Calculated properties

| compound | symmetry | case | theory | remark | result |
|---|---|---|---|---|---|
| trigonal LaAuZnAs₂ | P3m1, No. 156 | (11-20) surface plane, 6.5 Å film | vdW-DF3-opt1 | - | CBM depth below vacuum 3.73 eV |
| trigonal In₄Al₂P₃As₃ | P3m1, No. 156 | neutral P_{Al} (site 1 of 2), 48-atom cell | HSE | - | calculated energy gap between occupied and unoccupied states 0.000 eV; maximum spin magnetic moment on a single atom 0.000 Bohr magnetons |
| rhombohedral Au₂CuSn | R3m, No. 160 | Li_{Au} (10-fold site), 1 in 16 | GGA-PBEsol | - | density of states N(E) averaged over approximately EF ± 0.4 eV 0.325 states/eV per atom |
| Al4N2PAs | P3m1 | - | r²SCAN | - | heat of formation -0.75 eV atom⁻¹ |
| W3MoSe3Te5 | P3m1 | Sc substituting for W (next to 6 Se), 1 in 9 | r2SCAN+rVV10 | - | substitutional energy -1.92 eV |
| tetragonal Sc₂InN₃ | P4/mmm, No. 123 | neutral V_{In}, 48-atom cell, from the pure elements | DFT-LDA | doubtful: it includes the strain energy of another functional's geometry | defect formation energy 4.58 eV |
| monoclinic Ti₂NbTe₆ | C2/m, No. 12 | - | DFT-LDA | - | density of states N(E) averaged over approximately EF ± 0.4 eV 0.620 states/eV per atom |
| tetragonal MgZrRh | P4/nmm, No. 129 | Pb_{Mg}, 1 in 18 | r²SCAN | - | a-axis lattice constant 3.267 Å; unit cell dimension c 10.27 Å; avg. dopant–NN distance (14 neighbors) 3.109 Å; volumetric strain based on volume per atom 0.414 % |
| orthorhombic Ta₄W₃Ir | Pmmm, No. 47 | Hf_{Ta} (next to 8 W), 12.5% Hf | GGA-PBEsol | - | density of states N(E) averaged over approximately EF ± 0.4 eV 0.554 states/eV per atom |
| orthorhombic NbSn | Cmcm, No. 63 | (001) surface plane, 4.4 Å film | r2SCAN+D3(BJ) | - | work function 4.13 eV |
| orthorhombic CsAlH₂ | Cmcm, No. 63 | (100) surface plane, 8.9 Å film | PET-OMat-S+D3(BJ) (machine-learned potential) | - | specific surface energy 0.39 J m-2 |
| orthorhombic Sn₂GeSiO₈ | Imm2, No. 44 | Pb_{Sn} (site 2 of 2), 1 in 8 | HSE | - | calculated largest gap near EF 3.477 eV; calculated energy gap between occupied and unoccupied states 3.477 eV |
| orthorhombic CuHgSI | Pna2₁, No. 33 | (010) surface plane, 12.5 Å film | HSE | - | calculated energy gap 2.05 eV |
| trigonal CoAgSb₂ | P-3m1, No. 164 | - | HSE | - | calculated energy gap 0.00 eV |
| trigonal TiTaW₂ | P-3m1, No. 164 | neutral Ti_{W} (next to 4 Ta, 3 Ti and 1 W), 36-atom cell, from the pure elements | r2SCAN+SOC | doubtful: it includes the strain energy of another functional's geometry | defect formation energy 0.19 eV |
| monoclinic Ga₄PAs₃ | Cm, No. 8 | Te_{As} (site 6 of 6), 1 in 12 | DFT-LDA | doubtful: it includes the strain energy of another functional's geometry | substitutional energy 1.07 eV |